Calculations on HfAgAu3 (Amm2) with r2SCAN+SOC (remark: doubtful: it includes the strain energy of another functional's geometry) yield an excess enthalpy over a mechanical mixture of I4/mmm HfAu₄ and I4/mmm HfAg₄ of -30.59 meV per atom.